{"formula": "adsorbed Si atom on C49 TiSi₂(021) with Si termination", "case": "unreconstructed", "xc": "PBEsol + transition-state theory with r2SCAN vibrations", "remark": "the same calculation in r2SCAN missed its lab check on pure metals' adatoms; a lower path may exist; another, rearranged cut of this plane is lower; this ideal face wouldn't be stable in equilibrium", "log10 of the surface-defect hopping diffusivity in cm²/s at 300 °C, transverse to [100]": -10.2}
{"formula": "Ni5Al3", "sg": "Cmmm", "case": "Ni vacancy, with the a axis shorter than b", "xc": "RPBE + transition-state theory with r2SCAN vibrations", "remark": "the same calculation in r2SCAN missed its lab check on diffusion in compounds", "log10 of the defect diffusion coefficient along the c axis in cm²/s at 300 °C": -16.1}
{"formula": "the Hf adatom on Al-terminated D022 Al3Hf(112)", "case": "top atoms shifted to the lowest form found in the cut's own cell", "xc": "RPBE + transition-state theory with r2SCAN vibrations", "remark": "the same calculation in r2SCAN missed its lab check on pure metals' adatoms; its lowest form is Hf on Al's site plus Al adatom; a lower path may exist; no saddle was resolved above the path's highest minimum; the saddle point is unconfirmed; uses lower magnetic states in which it wasn't relaxed", "log10 of the surface-defect hopping diffusivity in cm²/s at 300 °C, transverse to [11-1]": -15.4, "log10 of the mass-transfer surface diffusivity δ_s·D_s in cm^3/s across [11-1] at 100 °C, stoichiometric composition": -49.7, "log10 of the mass-transfer surface diffusivity δ_s·D_s in cm^3/s across [11-1] at 300 °C, stoichiometric composition": -35.7, "log10 of the mass-transfer surface diffusivity δ_s·D_s in cm^3/s across [11-1] at 400 °C, stoichiometric composition": -31.8}
{"formula": "Al vacancy on Al/Cu-terminated D513 Cu2Al3(10-10)", "case": "ideal surface with the energetically preferred termination", "xc": "PBEsol + transition-state theory with r2SCAN vibrations", "remark": "the same calculation in r2SCAN missed its lab check on pure metals' adatoms; its lowest form is Cu vacancy plus Cu on Al's site; a lower form of the defect may exist; this ideal face wouldn't be stable in equilibrium", "log10 of the surface-defect hopping diffusivity in cm²/s at 300 °C, transverse to [010]": -18.5, "log10 of the mass-transfer surface diffusivity δ_s·D_s in cm^3/s across [010] at 100 °C, stoichiometric composition": -41.0, "log10 of the mass-transfer surface diffusivity δ_s·D_s in cm^3/s across [010] at 300 °C, stoichiometric composition": -29.5, "log10 of the mass-transfer surface diffusivity δ_s·D_s in cm^3/s across [010] at 400 °C, stoichiometric composition": -26.3}
{"formula": "orthorhombic hafnium silicide (HfSi)", "sg": "Pnma, no. 62", "case": "Si monovacancy (V_Si)", "xc": "RPBE + transition-state theory with r2SCAN vibrations", "remark": "the same calculation in r2SCAN missed its lab check on diffusion in compounds", "log10 of the defect diffusion coefficient along the b axis in cm²/s at 300 °C": -9.9}
{"formula": "orthorhombic yttrium silicide (YSi)", "sg": "Cmcm, no. 63", "case": "Si self-interstitial (Siᵢ)", "xc": "r2SCAN + transition-state theory with r2SCAN vibrations", "remark": "this method missed its lab check on diffusion in compounds; a lower path may exist", "lg D of the migrating defect in the [100] direction (a axis), D in cm² s⁻¹, 300 °C": -12.5}
{"formula": "single Ni vacancy on Si-terminated NiSi(101) (MnP type)", "case": "surface atoms displaced to the lowest-energy structure found in the as-cut cell", "xc": "RPBE + transition-state theory with r2SCAN vibrations", "remark": "the same calculation in r2SCAN missed its lab check on pure metals' adatoms; a lower path may exist; may depend on the cell's size; this form of the face wouldn't be stable in equilibrium", "log10 of the surface-defect hopping diffusivity in cm²/s at 300 °C, transverse to [010]": -17.5}
{"formula": "Si adatom on C49 HfSi₂(001) (Hf/Si-terminated)", "case": "unreconstructed", "xc": "PBEsol + transition-state theory with r2SCAN vibrations", "remark": "the same calculation in r2SCAN missed its lab check on pure metals' adatoms; a lower path may exist; this ideal face wouldn't be stable in equilibrium", "log10 of the surface-defect hopping diffusivity in cm²/s at 300 °C, transverse to [100]": -15.6}
{"formula": "orthorhombic zirconium silicide (ZrSi₂)", "sg": "Cmcm, no. 63", "case": "substitutional Zr on the Si sublattice paired with a single Si vacancy", "xc": "RPBE + transition-state theory with r2SCAN vibrations", "remark": "the same calculation in r2SCAN missed its lab check on diffusion in compounds; a lower path may exist", "log10 of the defect diffusion coefficient along the b axis in cm²/s at 300 °C": -22.5}
{"formula": "cubic intermetallic Al₃Sc", "sg": "Pm-3m, no. 221", "case": "substitutional Al on the Sc sublattice paired with a single Sc vacancy", "xc": "RPBE + transition-state theory with r2SCAN vibrations", "remark": "the same calculation in r2SCAN missed its lab check on diffusion in compounds", "log10 D_d (D_d in cm²/s, diffusivity of the defect itself, T = 300 °C)": -26.8}
{"formula": "the Si vacancy on Si-terminated fluorite NiSi2(311)", "case": "ideal cut, lowest-energy termination", "xc": "PBEsol + transition-state theory with r2SCAN vibrations", "remark": "the same calculation in r2SCAN missed its lab check on pure metals' adatoms; a lower form of the defect may exist; this ideal face wouldn't be stable in equilibrium", "log₁₀(D_∥ / cm² s⁻¹) of the defect at 300 °C, parallel to [0-11]": -7.9}
{"formula": "orthorhombic lutetium silicide (LuSi)", "sg": "Cmcm, no. 63", "case": "substitutional Si on the Lu sublattice paired with a single Lu vacancy", "xc": "r2SCAN + transition-state theory with r2SCAN vibrations", "remark": "this method missed its lab check on diffusion in compounds; its lowest form is 2 × Lu vacancy plus Si interstitial; a lower path may exist", "log10 of the defect diffusion coefficient along the b axis in cm²/s at 300 °C": -19.4}
{"formula": "cubic intermetallic NiAl", "sg": "Pm-3m, no. 221", "case": "substitutional Al on the Ni sublattice paired with a single Ni vacancy", "xc": "r2SCAN + transition-state theory with r2SCAN vibrations", "remark": "this method missed its lab check on diffusion in compounds", "log10 D_d (D_d in cm²/s, diffusivity of the defect itself, T = 300 °C)": -23.3}
{"formula": "Al2Ca", "sg": "Fd-3m", "case": "interstitial Ca", "xc": "RPBE + transition-state theory with r2SCAN vibrations", "remark": "the same calculation in r2SCAN missed its lab check on diffusion in compounds; its lowest form is Ca on Al's site plus Al interstitial; a lower path may exist", "log10 D_d (D_d in cm²/s, diffusivity of the defect itself, T = 300 °C)": -13.6}
{"formula": "tetragonal molybdenum silicide (Mo₅Si₃)", "sg": "I4/mcm, no. 140", "case": "Mo self-interstitial (Moᵢ)", "xc": "RPBE + transition-state theory with r2SCAN vibrations", "remark": "the same calculation in r2SCAN missed its lab check on diffusion in compounds; its lowest form is Mo on Si's site plus Si interstitial", "log10 of the defect diffusion coefficient along the c axis in cm²/s at 300 °C": -13.7}
{"formula": "Mo adatom on Mo/Si-terminated A15 Mo3Si(100)", "case": "ideal surface with the energetically preferred termination", "xc": "RPBE + transition-state theory with r2SCAN vibrations", "remark": "the same calculation in r2SCAN missed its lab check on pure metals' adatoms", "log₁₀ D_defect (cm²/s, 300 °C, faster of two orthogonal surface axes)": -16.1, "log10 δD (surface mass transport, cm³/s, 100 °C, faster of two perpendicular surface axes, stoichiometric crystal)": -47.6, "log10 δD (surface mass transport, cm³/s, 300 °C, faster of two perpendicular surface axes, stoichiometric crystal)": -34.4, "log10 δD (surface mass transport, cm³/s, 400 °C, faster of two perpendicular surface axes, stoichiometric crystal)": -30.7}
{"formula": "orthorhombic scandium silicide (ScSi)", "sg": "Cmcm, no. 63", "case": "Si self-interstitial (Siᵢ)", "xc": "PBEsol + transition-state theory with r2SCAN vibrations", "remark": "the same calculation in r2SCAN missed its lab check on diffusion in compounds", "log10 of the defect diffusion coefficient along the c axis in cm²/s at 300 °C": -15.0}
{"formula": "orthorhombic zirconium silicide (ZrSi)", "sg": "Cmcm, no. 63", "case": "Zr self-interstitial (Zrᵢ)", "xc": "RPBE + transition-state theory with r2SCAN vibrations", "remark": "the same calculation in r2SCAN missed its lab check on diffusion in compounds; its lowest form is Zr on Si's site plus Si interstitial; a lower path may exist", "log10 of the defect diffusion coefficient along the c axis in cm²/s at 300 °C": -13.3}
{"formula": "V_W on the bcc W(310) surface", "case": "unreconstructed", "xc": "r2SCAN + transition-state theory with r2SCAN vibrations", "remark": "this method missed its lab check on pure metals' adatoms", "log10 of the surface-defect hopping diffusivity in cm²/s at 300 °C, transverse to [001]": -25.5, "log10 of the thickness–diffusivity product δD_s for surface diffusion perpendicular to [001] in cm³ s⁻¹ at 100 °C": -50.7, "log10 of the thickness–diffusivity product δD_s for surface diffusion perpendicular to [001] in cm³ s⁻¹ at 300 °C": -36.1, "log10 of the thickness–diffusivity product δD_s for surface diffusion perpendicular to [001] in cm³ s⁻¹ at 400 °C": -32.0}
{"formula": "orthorhombic intermetallic HfAl", "sg": "Cmcm, no. 63", "case": "substitutional Hf on the Al sublattice paired with a single Al vacancy", "xc": "r2SCAN + transition-state theory with r2SCAN vibrations", "remark": "this method missed its lab check on diffusion in compounds; a lower path may exist; uses lower magnetic states in which it wasn't relaxed", "log10 of the defect diffusion coefficient along the b axis in cm²/s at 300 °C": -22.7}
{"formula": "cubic intermetallic ScAl", "sg": "Pm-3m, no. 221", "case": "Al self-interstitial (Alᵢ)", "xc": "r2SCAN + transition-state theory with r2SCAN vibrations", "remark": "this method missed its lab check on diffusion in compounds", "log10 D_d (D_d in cm²/s, diffusivity of the defect itself, T = 300 °C)": -9.7}
{"formula": "cubic cobalt silicide (CoSi)", "sg": "P2₁3, no. 198", "case": "Si self-interstitial (Siᵢ)", "xc": "r2SCAN + transition-state theory with r2SCAN vibrations", "remark": "this method missed its lab check on diffusion in compounds; its lowest form is Si on Co's site plus Co interstitial", "log10 D_d (D_d in cm²/s, diffusivity of the defect itself, T = 300 °C)": -7.9}
{"formula": "RhSi", "sg": "Pnma", "case": "Rh-Si divacancy", "xc": "PBEsol + transition-state theory with r2SCAN vibrations", "remark": "the same calculation in r2SCAN missed its lab check on diffusion in compounds; a lower path may exist", "log10 of the defect diffusion coefficient along the c axis in cm²/s at 300 °C": -18.3}
{"formula": "the Si vacancy on Ni-terminated δ-Ni2Si(100)", "case": "ideal cut, lowest-energy termination", "xc": "RPBE + transition-state theory with r2SCAN vibrations", "remark": "the same calculation in r2SCAN missed its lab check on pure metals' adatoms; its lowest form is Ni vacancy plus Ni on Si's site; a lower path may exist", "log₁₀(D_∥ / cm² s⁻¹) of the defect at 300 °C, parallel to [010]": -13.8, "log10 of the surface mass-transport diffusivity δD (cm³/s) at 100 °C along [010], stoichiometric crystal": -46.3, "log10 of the surface mass-transport diffusivity δD (cm³/s) at 300 °C along [010], stoichiometric crystal": -33.7, "log10 of the surface mass-transport diffusivity δD (cm³/s) at 400 °C along [010], stoichiometric crystal": -30.3}
{"formula": "atomic Si(ads) on the Si-terminated (211) plane of CuAl₂-type Ta₂Si", "case": "unreconstructed", "xc": "RPBE + transition-state theory with r2SCAN vibrations", "remark": "the same calculation in r2SCAN missed its lab check on pure metals' adatoms; another, rearranged cut of this plane is lower; this ideal face wouldn't be stable in equilibrium", "log10 of the surface-defect hopping diffusivity in cm²/s at 300 °C, transverse to [-111]": -17.2}
{"formula": "Al vacancy on Al-terminated fluorite AuAl2(111)", "case": "ideal surface with the energetically preferred termination", "xc": "r2SCAN + transition-state theory with r2SCAN vibrations", "remark": "this method missed its lab check on pure metals' adatoms; this ideal face wouldn't be stable in equilibrium", "base-10 logarithm of the defect diffusion coefficient (cm²/s) at 300 °C": -9.0, "log10 of the surface mass-transport diffusivity δD (cm³/s) at 100 °C, stoichiometric crystal": -25.9, "log10 of the surface mass-transport diffusivity δD (cm³/s) at 300 °C, stoichiometric crystal": -20.1, "log10 of the surface mass-transport diffusivity δD (cm³/s) at 400 °C, stoichiometric crystal": -18.5}
{"formula": "Al vacancy on Al-terminated θ-CuAl2(001)", "case": "ideal surface with the energetically preferred termination", "xc": "r2SCAN + transition-state theory with r2SCAN vibrations", "remark": "this method missed its lab check on pure metals' adatoms", "base-10 logarithm of the defect diffusion coefficient (cm²/s) at 300 °C": -7.5, "log10 of the surface mass-transport diffusivity δD (cm³/s) at 100 °C, stoichiometric crystal": -27.5, "log10 of the surface mass-transport diffusivity δD (cm³/s) at 300 °C, stoichiometric crystal": -21.2, "log10 of the surface mass-transport diffusivity δD (cm³/s) at 400 °C, stoichiometric crystal": -19.5}
{"formula": "surface Rh vacancy on Al/Rh-terminated RhAl(211) (CsCl structure)", "case": "unreconstructed", "xc": "PBEsol + transition-state theory with r2SCAN vibrations", "remark": "the same calculation in r2SCAN missed its lab check on pure metals' adatoms; this ideal face wouldn't be stable in equilibrium", "log10 of the surface-defect hopping diffusivity in cm²/s at 300 °C, transverse to [01-1]": -28.2}
{"formula": "tetragonal intermetallic Al₃Nb", "sg": "I4/mmm, no. 139", "case": "Al monovacancy (V_Al), tetragonal D0_22-ordered, space group I4/mmm (No. 139)", "xc": "RPBE + transition-state theory with r2SCAN vibrations", "remark": "the same calculation in r2SCAN missed its lab check on diffusion in compounds", "log10 of the defect diffusion coefficient along the c axis in cm²/s at 300 °C": -11.5}
{"formula": "the Al adatom on fcc Al(331)", "case": "ideal cut", "xc": "PBEsol + transition-state theory with r2SCAN vibrations", "remark": "the same calculation in r2SCAN missed its lab check", "log₁₀(D_∥ / cm² s⁻¹) of the defect at 300 °C, parallel to [-110]": -6.1, "log10 of the mass-transfer surface diffusivity δ_s·D_s in cm^3/s along [-110] at 100 °C": -19.4, "log10 of the mass-transfer surface diffusivity δ_s·D_s in cm^3/s along [-110] at 300 °C": -16.1, "log10 of the mass-transfer surface diffusivity δ_s·D_s in cm^3/s along [-110] at 400 °C": -15.2}
{"formula": "cubic intermetallic IrAl", "sg": "Pm-3m, no. 221", "case": "Al self-interstitial (Alᵢ)", "xc": "r2SCAN + transition-state theory with r2SCAN vibrations", "remark": "this method missed its lab check on diffusion in compounds; a lower path may exist", "log10 D_d (D_d in cm²/s, diffusivity of the defect itself, T = 300 °C)": -5.8}
{"formula": "Si adatom on Rh-terminated Pnma Rh2Si(100)", "case": "ideal surface with the energetically preferred termination", "xc": "r2SCAN + transition-state theory with r2SCAN vibrations", "remark": "this method missed its lab check on pure metals' adatoms", "log₁₀(D_∥ / cm² s⁻¹) of the defect at 300 °C, parallel to [010]": -11.1, "log10 of the surface mass-transport diffusivity δD (cm³/s) at 100 °C along [010], stoichiometric crystal": -43.2, "log10 of the surface mass-transport diffusivity δD (cm³/s) at 300 °C along [010], stoichiometric crystal": -31.1, "log10 of the surface mass-transport diffusivity δD (cm³/s) at 400 °C along [010], stoichiometric crystal": -27.8}